DFT results

- tetradymite-type Sb2SeTe2 (space group R-3m), sheet, 3 layers: HSE06 IP 4.76 eV
- ordered CdS₀.₁Se₀.₉ (space group P1, #1), V_Se× (site 6 of 9), 40-atom cell, chemical potentials of the pure elements: r2SCAN (remark: doubtful: it includes the strain energy of another functional's geometry) defect formation energy 2.81 eV